Computed values

We ran ωB97M-V//r2SCAN+rVV10 on the reaction O-H* + InMe3 → O-InMe2* + CH4 (first ligand exchange) on monoclinic HfO2(-111) with hydroxyl coverages of 2.3 OH/nm² (terminal) and 2.3 OH/nm² (bridging) (1.31 nm² cell) (remark: not checked against measurements) and found that its E_ads of the unreacted molecule (negative = bound) is -1.42 eV, its reaction energy ΔE, separated reactants → separated products is -1.77 eV, its reaction energy from separated reactants to separated products, best site found is -2.19 eV, its energy of the adsorbed products relative to the separated reactants, before desorption is -2.08 eV and its desorption energy of the gaseous product is 0.30 eV. When the reaction Y-O-H* + GaMe3 → Y-O-GaMe2* + CH4 (next cycle's ligand exchange; following O-H* + YCp3 → O-Y(C5H5)2* + CpH and then O-Y(C5H5)2* + H2O → O-Y(C5H5)(OH)* + CpH and then O-Y(C5H5)(OH)* + H2O → O-Y(OH)2* + CpH; the grafted Y is bonded to three O and one OH of the surface) on hydroxylated α-cristobalite SiO2(101) (single silanols, 4.9 OH/nm²) (1.63 nm² cell) is calculated with HSE06-D3(BJ)//r2SCAN+rVV10 with a ωB97M-V cluster correction (remark: not checked against measurements; a surface group had already gained or lost an atom, unlike in the equation; the starting fragment isn't quite the equation's), the binding energy of the reactant to the surface (negative if bound) is -1.46 eV, the overall reaction energy ΔE (isolated reactants → isolated products) is -1.44 eV, the reaction energy ΔEr before product desorption, referenced to the separated reactants is -1.54 eV and the desorption energy of the gas-phase product is 0.09 eV. We ran rev-vdW-DF2//r2SCAN+rVV10 on the etch step (*Si)2SiCl2 + HCl(g) → (*Si)SiCl3 + *SiH (HCl breaking the Si-Si back bond; once the site has reacted with 1 Cl2) on chlorine-passivated Si0.5Ge0.5(100)-2×1 surface with a single Cl bonded to every dimer atom (at the Si that starts bonded to Cl at 2.04, Cl at 2.06, Si at 2.33 and Si at 2.33 Å, whose 2.33 Å bond breaks, 1.22 nm² cell) (remark: not checked against measurements; includes the strain of a crowded layer; one random arrangement of the alloy) and found that its adsorption energy ΔE_ads of the unreacted species (more negative = more strongly bound) is -0.17 eV, its energy of the product state with respect to the non-interacting reactants is -0.53 eV and its ΔE_rxn (separated reactants → product, best site found) is -0.86 eV. When the ligand transfer F* + GeCl4 → Cl* + GeFCl3, which hands Cl to a top La atom (originally bonded to 9 F) on LaF3(0001) facet (1.33 nm² cell) is calculated with ωB97M-V//r2SCAN+rVV10 (remark: not checked against measurements; other bonds change too), the adsorption energy E_ads prior to reaction, with negative values for exothermic adsorption is -0.73 eV, the overall reaction energy, separated reactants to separated products is -0.12 eV, the ΔE from separated reactants to adsorbed products, prior to desorption is -1.07 eV and the product desorption energy is 0.95 eV. When the etch step (*N)2(*NH)SiH + H2O(g) → (*N)2SiH(OH)···*NH2 (H2O adding across the Si-N back bond (to *NH)) on β-Si3N4(0001) with 6.0 NH2 and 6.0 NH per nm² (1.50 nm² cell) is calculated with HSE06-D3(BJ)//r2SCAN+rVV10 (remark: not checked against measurements), the adsorption energy ΔE_ads of the unreacted species (more negative = more strongly bound) is -0.57 eV. We ran HSE06-D3(BJ)//r2SCAN+rVV10 on the reaction Mg(C5H5)2(g) → MgC5H5* + C5H5* (dissociative adsorption; MgC5H5 goes to the Ga atom and C5H5 to the N atom) at two bonded surface atoms (bare Ga and bare N) on clean GaN(11-20) (1.14 nm² cell) (remark: not checked against measurements) and found that its E_ads of the unreacted molecule (negative = bound) is -1.73 eV. We ran rev-vdW-DF2//r2SCAN+rVV10 on the ligand transfer F* + BCl3 → Cl* + BFCl2, which hands Cl to a top Sc atom (originally bonded to 5 F; already with 1 Cl in place of as many F) on ScF3(100) (5-fold-coordinated site) (1.62 nm² cell) (remark: not checked against measurements) and found that its adsorption energy E_ads prior to reaction, with negative values for exothermic adsorption is -1.07 eV and its energy of reaction from isolated reactants to desorbed products, with the surface in its most stable structure found is -0.12 eV. We ran rev-vdW-DF2//r2SCAN+rVV10 on the etch step NF3(g) → F (on 1 Ni) + NF2 (on 1 Ni) (NF3 breaking its N-F bond) on bare NiO(100) (1.38 nm² cell) (remark: not checked against measurements; no Hubbard U) and found that its adsorption energy E_ads prior to reaction, with negative values for exothermic adsorption is -0.41 eV and its reaction energy ΔEr from the isolated reactants to the product is -1.81 eV. When the reaction GeH4(g) → GeH3* + H* (dissociative adsorption; GeH3 goes to the N atom and H to the In atom) at two bonded surface atoms (bare In and bare N) on clean InN(11-20) (1.40 nm² cell) is calculated with RPBE//r2SCAN+rVV10 (remark: not checked against measurements), the E_ads of the unreacted molecule (negative = bound) is 0.14 eV and the overall reaction energy, from the separated reactants to the product is -0.63 eV. When the etch step CCl4(g) → CCl3 (near the surface, with no covalent bond to it) + Cl (on 1 Al), with the surface's Al-O formed, where the CCl3 is held as a cation (CCl4 breaking its C-Cl bond) on bare amorphous Al2O3 (1.11 nm² cell) is calculated with HSE06-D3(BJ)//r2SCAN+rVV10 (remark: not checked against measurements; one patch of a glass that a learned potential made), the adsorption energy ΔE_ads of the unreacted species (more negative = more strongly bound) is -0.73 eV and the energy of the product state with respect to the non-interacting reactants is -0.41 eV. We ran rev-vdW-DF2//r2SCAN+rVV10 on the etch step (*Si)3SiI + I2(g) → (*Si)2SiI2 + *SiI (I2 breaking the Si-Si back bond) on Si(111), with one H on each top Si atom (1.15 nm² cell) (remark: not checked against measurements) and found that its adsorption energy ΔE_ads of the unreacted species (more negative = more strongly bound) is -0.42 eV. When the reaction H2O(g) → OH* + H* (dissociative adsorption; OH goes to the In atom and H to the P atom) at two bonded surface atoms (bare In and bare P) on clean (110) surface of InP (1.47 nm² cell) is calculated with HSE06-D3(BJ)//r2SCAN+rVV10 (remark: not checked against measurements), the binding energy of the reactant to the surface (negative if bound) is -0.92 eV, the ΔE from reactants at infinite separation to product is 0.62 eV and the reaction energy from separated reactants to product at the most stable site found is -0.39 eV. When the reaction GaMe3 → GaMe2* + Me* (dissociative adsorption) on bare Ge(100) surface with buckled (asymmetric) dimers ordered p(2×2) (1.28 nm² cell) is calculated with RPBE//r2SCAN+rVV10 (remark: not checked against measurements), the E_ads of the unreacted molecule (negative = bound) is 0.57 eV, the overall reaction energy, from the separated reactants to the product is -0.98 eV and the reaction energy ΔE, separated reactants → product, at the most favorable site found is -0.95 eV. When the etch step *AsH + HCl(g) → Cl (on 1 Ga) + *AsH-H (HCl splitting its H-Cl bond; once the site has reacted with 1 HCl) on bare (110) surface of GaAs (1.35 nm² cell) is calculated with r2SCAN+rVV10 (remark: not checked against measurements), the adsorption energy ΔE_ads of the unreacted species (more negative = more strongly bound) is -0.76 eV and the energy of the product state with respect to the non-interacting reactants is -0.45 eV. We ran HSE06-D3(BJ)//r2SCAN+rVV10 on the ligand transfer F* + SnCl4 → Cl* + SnFCl3, which hands Cl to the added Al atom (originally bonded to 5 F) on AlF3/α-AlF3(01-12) with one AlF3 unit added (1.92 nm² cell) (remark: not checked against measurements) and found that its adsorption energy E_ads prior to reaction, with negative values for exothermic adsorption is -1.35 eV, its overall reaction energy, separated reactants to separated products is 0.65 eV, its ΔE from separated reactants to adsorbed products, prior to desorption is -1.25 eV and its product desorption energy is 1.90 eV. When the etch step (*N)(*O)2SiF + HF(g) → (*N)(*O)SiF2 + *OH (HF breaking the Si-O back bond) on amorphous Si2N2O with 1.7 NH2, 3.4 OH and 3.4 NH per nm² (at the Si that starts bonded to F at 1.59, O at 1.62, O at 1.62 and N at 1.70 Å, whose 1.62 Å bond breaks, 1.18 nm² cell) is calculated with HSE06-D3(BJ)//r2SCAN+rVV10 (remark: not checked against measurements; one patch of a glass that a learned potential made; one site of one small amorphous model; the surface is metastable, as it has a lower form), the adsorption energy ΔE_ads of the unreacted species (more negative = more strongly bound) is -0.76 eV and the ΔE_rxn (separated reactants → product, best site found) is -0.35 eV. We ran HSE06-D3(BJ)//r2SCAN+rVV10 on the reaction O-H* + SiH2Cl2 → O-SiH2Cl* + HCl (first ligand exchange) on hydroxylated C-type (bixbyite) In2O3(111) with 3.4 bridging OH per nm² (1.78 nm² cell) (remark: not checked against measurements; includes a rearrangement of the surface) and found that its binding energy of the reactant to the surface (negative if bound) is -1.84 eV. We ran r2SCAN+rVV10 on the reaction O-H* + Ti(NMe2)4 → O-Ti(NMe2)3* + HNMe2 (first ligand exchange) on hydroxylated hexagonal La2O3(0001) (10.0 OH nm⁻²) (1.20 nm² cell) (remark: not checked against measurements) and found that its E_ads of the unreacted molecule (negative = bound) is -1.38 eV, its reaction energy ΔE, separated reactants → separated products is -1.64 eV, its reaction energy from separated reactants to separated products, best site found is -1.91 eV, its energy of the adsorbed products relative to the separated reactants, before desorption is -1.94 eV and its desorption energy of the gaseous product is 0.29 eV. We ran RPBE//r2SCAN+rVV10 on the reaction O-H* + ZnEt2 → O-ZnEt* + C2H6 (first ligand exchange) on hydroxylated monoclinic ZrO2(001), with 7.5 bridging OH per nm² (1.07 nm² cell) (remark: not checked against measurements) and found that its binding energy of the reactant to the surface (negative if bound) is 0.52 eV, its overall reaction energy ΔE (isolated reactants → isolated products) is -1.28 eV, its overall reaction energy at the most favourable site found (isolated reactants → isolated products) is -1.24 eV, its reaction energy ΔEr before product desorption, referenced to the separated reactants is -1.09 eV and its desorption energy of the gas-phase product is -0.19 eV. When the reaction O-H* + Sn(iPr)(NMe2)3 → O-Sn(iPr)(NMe2)2* + HNMe2 (first ligand exchange) on hydroxylated (110) face of rutile SnO2 with 4.7 terminal OH and 4.7 bridging OH per nm² (1.29 nm² cell) is calculated with r2SCAN+rVV10 (remark: not checked against measurements; sensitive to the slab's thickness), the E_ads of the unreacted molecule (negative = bound) is -1.17 eV and the reaction energy from separated reactants to separated products, best site found is -1.22 eV. When the ligand transfer F* + AlCl(CH3)2 → CH3* + AlFCl(CH3), which hands CH3 to the added Zn atom (originally bonded to 5 F) on ZnF2(110) with one added ZnF2 unit (1.65 nm² cell) is calculated with rev-vdW-DF2//r2SCAN+rVV10 (remark: not checked against measurements), the adsorption energy E_ads prior to reaction, with negative values for exothermic adsorption is -2.09 eV. When the etch step *GaBr2 + HBr(g) → *GaBr2-Br + H (on 1 As), where Br is shared with In (HBr splitting its H-Br bond; once the site has reacted with 2 HBr) on bare (110) surface of In0.5Ga0.5As (1.46 nm² cell) is calculated with r2SCAN+rVV10 (remark: not checked against measurements; the alloy is an ordered stand-in), the adsorption energy ΔE_ads of the unreacted species (more negative = more strongly bound) is -0.46 eV and the energy of the product state with respect to the non-interacting reactants is -0.88 eV. We ran rev-vdW-DF2//r2SCAN+rVV10 on the ligand transfer F* + Al(C2H5)3 → C2H5* + AlF(C2H5)2, which hands C2H5 to a top Ga atom (originally bonded to 5 F) on GaF3(01-12) (5-fold-coordinated site) (2.01 nm² cell) (remark: not checked against measurements) and found that its adsorption energy E_ads prior to reaction, with negative values for exothermic adsorption is -2.51 eV, its overall reaction energy, separated reactants to separated products is -0.80 eV, its ΔE from separated reactants to adsorbed products, prior to desorption is -2.56 eV, its product desorption energy is 1.76 eV and its energy of reaction from isolated reactants to desorbed products, with the surface in its most stable structure found is -0.90 eV. We ran HSE06-D3(BJ)//r2SCAN+rVV10 with a ωB97M-V cluster correction on the reaction SiH4(g) + H* → SiH3* + H2(g) (exchange with a surface group; the molecule's Si atom gives one of its own H atoms to the leaving group, and takes the surface's) at a surface Si atom on (11-20)-oriented 4H-SiC with its surface capped by H atoms (1.07 nm² cell) (remark: not checked against measurements) and found that its binding energy of the reactant to the surface (negative if bound) is -0.25 eV, its overall reaction energy ΔE (isolated reactants → isolated products) is 0.18 eV, its reaction energy ΔEr before product desorption, referenced to the separated reactants is 0.18 eV and its desorption energy of the gas-phase product is 0.01 eV. When the ligand transfer O* + TaF5 → O-TaF4* + F*, which hands F to a top Mo atom (originally bonded to 6 O) on bare α-MoO3(010) (1.29 nm² cell) is calculated with rev-vdW-DF2//r2SCAN+rVV10 (remark: not checked against measurements; the slab may be too thin), the adsorption energy E_ads prior to reaction, with negative values for exothermic adsorption is -0.55 eV and the ΔE_rxn (separated reactants → product, most favourable site found) is -0.03 eV. When the reaction NH3 → NH2* + H* (dissociative adsorption) on Re(0001) clean surface (1.05 nm² cell) is calculated with RPBE//r2SCAN+rVV10 (remark: not checked against measurements), the E_ads of the unreacted molecule (negative = bound) is -0.61 eV, the overall reaction energy, from the separated reactants to the product is -0.69 eV and the reaction energy ΔE, separated reactants → product, at the most favorable site found is -0.83 eV. When the reaction MoCl5 → MoCl4* + Cl* (dissociative adsorption) on Pd(111) clean surface (1.05 nm² cell) is calculated with rev-vdW-DF2//r2SCAN+rVV10 (remark: not checked against measurements; its electronic state is in doubt), the E_ads of the unreacted molecule (negative = bound) is -3.24 eV, the overall reaction energy, from the separated reactants to the product is -3.32 eV and the reaction energy ΔE, separated reactants → product, at the most favorable site found is -3.47 eV. We ran HSE06-D3(BJ)//r2SCAN+rVV10 on the reaction Zn(C2H5)2(g) → ZnC2H5* + C2H5* (dissociative adsorption; ZnC2H5 goes to the N atom and C2H5 to the Al atom) at two bonded surface atoms (bare Al and bare N) on clean (11-20) surface of AlN (1.07 nm² cell) (remark: not checked against measurements) and found that its binding energy of the reactant to the surface (negative if bound) is -2.47 eV. We ran r2SCAN+rVV10 on the reaction O-H* + Ga(NEt2)3 → O-Ga(NEt2)2* + HNEt2 (first ligand exchange) on hydroxylated beta-Ga2O3 (010) surface with 5.8 terminal and 5.8 bridging OH groups per square nanometre (1.37 nm² cell) (remark: not checked against measurements) and found that its E_ads of the unreacted molecule (negative = bound) is -1.84 eV, its reaction energy from separated reactants to separated products, best site found is -1.90 eV and its energy of the adsorbed products relative to the separated reactants, before desorption is -1.74 eV. We ran r2SCAN+rVV10 on the ligand transfer Cl* + Sn(acac)2 → acac* + SnCl(acac), which hands acac to a top Ni atom (originally bonded to 5 Cl) on NiCl2(10-14) facet (1.44 nm² cell) (remark: not checked against measurements; crowded by its periodic images) and found that its adsorption energy E_ads prior to reaction, with negative values for exothermic adsorption is -1.56 eV. We ran ωB97M-V//r2SCAN+rVV10 on the reaction C2H2(g) → C2H2* (addition to dangling bonds; one C atom bonds to each site) at the two atoms of one dimer (bare C and bare C) on otherwise H-covered diamond(001)-2×1 (1.01 nm² cell) (remark: not checked against measurements) and found that its E_ads of the unreacted molecule (negative = bound) is -0.25 eV and its overall reaction energy, from the separated reactants to the product is -3.81 eV. When the ligand transfer F* + Sn(acac)2 → acac* + SnF(acac), which hands acac to a top Hf atom (originally bonded to 6 F) on HfF4(100) facet (1.52 nm² cell) is calculated with RPBE//r2SCAN+rVV10 (remark: not checked against measurements), the adsorption energy E_ads prior to reaction, with negative values for exothermic adsorption is 0.10 eV, the overall reaction energy, separated reactants to separated products is -0.67 eV, the ΔE from separated reactants to adsorbed products, prior to desorption is 0.42 eV, the product desorption energy is -1.08 eV and the energy of reaction from isolated reactants to desorbed products, with the surface in its most stable structure found is -0.65 eV.